[hybrid DFT (HSE06)] V_O + Cl near the interface of a-HfO2 on a-SiO2, 1.2 Å from interface 1 on the amorphous HfO2 side (remark: one site in one model; includes a wider rearrangement of the stack; not checked against measurements): binding energy (positive if bound) relative to a free Cl atom (charge +1 before and after) = 4.91 eV